| Compound | Space group | Method | Gallium electric field gradient (Vzz) [×10²¹ V/m²] | EFG asymmetry (Ga) | Ga NQCC (absolute value) [MHz] | Highest nuclear quadrupole resonance frequency of gallium [MHz] |
|---|---|---|---|---|---|---|
| Sc4Ag3Ga2 | C2/m | r²SCAN | 4.88 | 0.00 | 20.2 | 10.1 |